| Crystal | Space group | Case | Theory | Remark | Minimum resonant phonon-scattering frequency, sharp or broad, from the phase shifts δ(ω) [THz] |
|---|---|---|---|---|---|
| zinc-blende GeSi | F-43m, cubic | W at an interstitial site, ordered model, charge q = 0 | r2SCAN + T-matrix | not checked against measurements; the real, disordered material conducts heat much less well | 4.4 |
| rutile SnO2 | - | Zr replacing Sn, zero net charge | r2SCAN + T-matrix | not checked against measurements | 2.9 |
| wurtzite InN | P63mc | P on In's site, charge +2 | PBEsol (partly with r2SCAN force constants) + T-matrix | not checked against measurements; the defect's scattering is probably a little low; a charged defect's resonance can depend on the cell's size; the host's gap nearly or wholly closes in this functional | 4.0 |
| ZnO | - | Sb replacing Zn, q = +3 | r2SCAN + T-matrix | not checked against measurements; the defect's scattering is probably a little low; a charged defect's resonance can depend on the cell's size; the change in the bonds probably reaches beyond the atoms calculated | 1.6 |
| 4H-SiC | - | Ga replacing C, 4H, hexagonal carbon site, neutral defect with 1 unpaired electron | PBEsol (partly with r2SCAN force constants) + T-matrix | not checked against measurements; leaves out scattering by the defect's spin or reorientation; rough, as its electronic state depends on the k-points; sensitive to a small gap between the defect's levels | 4.0 |
| cubic BAs | - | Ni at an interstitial site, zero net charge | HSE06 (partly with r2SCAN force constants) + T-matrix | not checked against measurements | 2.1 |
| zinc-blende AlAs | F-43m | P on As's site, neutral | PBEsol (partly with r2SCAN force constants) + T-matrix | not checked against measurements | 4.0 |
| beta-Si3N4 | P63/m, hexagonal | Sn replacing Si, zero net charge | HSE06 (partly with r2SCAN force constants) + T-matrix | not checked against measurements; this method makes the pure crystal's conductivity far too high | 4.1 |
| AlN | - | N vacancy, q = +3 | HSE06 (partly with r2SCAN force constants) + T-matrix | not checked against measurements; the defect's scattering is probably a little low; a charged defect's resonance can depend on the cell's size; a lower structure may have been missed; this charge state may not be the stable one | 6.3 |
| ZnInGaO4 | R3m, rhombohedral | O vacancy, ordered structural model, O site with 1 Zn and 3 In nearest neighbors, q = +2 | HSE06 (partly with r2SCAN force constants) + T-matrix | not checked against measurements; the defect's scattering is probably a little low; a charged defect's resonance can depend on the cell's size; the real, disordered material conducts heat much less well; a lower structure may have been missed; this charge state may not be the stable one | 2.5 |
| alpha-Ga2O3 | R-3c, rhombohedral | F at an interstitial site, q = -1 | HSE06 (partly with r2SCAN force constants) + T-matrix | not checked against measurements; the defect's scattering is probably a little low; a charged defect's resonance can depend on the cell's size | 4.1 |
| α-Al2O3 | - | Pb replacing Al, q = +1 | HSE06 (partly with r2SCAN force constants) + T-matrix | not checked against measurements; the defect's scattering is probably a little low; a charged defect's resonance can depend on the cell's size | 3.2 |